Ac2HfO5 (Pnma) by r²SCAN => formation enthalpy -3.71 eV/atom
B3As2P (Cmc21) by HSE06+D3 => mean atomic volume 12.5 Å3/atom
Sr4As2O (I4/mmm) by HSE => computed band gap Eg 1.84 eV
Li3AgZn2Ge2O8 (P-4) by HSE => computed energy gap including spin-orbit interaction 2.86 eV
Rb2LiAgTeS (P2/m) by HSE06+D3 => formation enthalpy -1.03 eV/atom
ScMoAs22Te12Se24 (Pm) by r2SCAN+rVV10 => max. atomic moment 1.98 μB, spontaneous magnetization 0.00 T, E(lowest non-FM order) − E(FM) -4 meV per magnetic atom
Y2GaIrW2O12(103) surface (P21), on: cation by r²SCAN => energy change upon H2O adsorption on a metal or metalloid ion -1.75 eV, energy change upon NH3 adsorption on a metal or metalloid ion -2.27 eV, E_ads(H2O) − E_ads(NH3) on a metal or metalloid ion 0.51 eV
LiBTeO5 (P-1) by r²SCAN => mean atomic volume 9.7 Å3/atom
B2 ScAl (Pm-3m), temperature: 300 by r²SCAN => four-phonon (4ph) share of scattering among the phonons responsible for heat transport at 300 K from the Peierls–Boltzmann equation in r2SCAN 4.2 %, r2SCAN BTE mean free path Λ50 at 50% thermal conductivity accumulation at 300 K 12.0 nm
ZnTa2O6 (Pbcn) by r²SCAN => magnetic moment 0.00 Bohr magnetons per atom
GeO2 (I4/m), Ag at an interstitial site (Ag_i) by r²SCAN => relaxation volume Ω_rel of an interstitial silver atom 7.6 Å3, Δμ_tot of the cell upon incorporation of a single Ag atom 0.00 μB
KSr2Hf2TiON5 (P4/nmm) by r²SCAN => compression modulus 106 GPa
Ru2Ir3Pt2B5 (P3m1) by r2SCAN+rVV10 => mean atomic volume 11.2 Å3/atom
Hf7Ta5N18(01-12) surface (P3) by r²SCAN => surface energy σ 1.63 J/m²
pyrochlore Ca2Ru2O7, ion: Cu, by: interstitial, directions: 1 by a search for hops corrected in HSE06 (with a learned potential, which alone relaxed some or all structures) => HSE06 diffusion barrier for interstitial copper along the most favourable path 1.79 eV
SrCa3Cu4N4 (Imm2) by r²SCAN => compression modulus 80 GPa